Q: What does PET-OMat-S (machine-learned potential) give for Ta3W2Mo [P3m1]?
A: The formation energy from the elements is -0.08 eV per atom.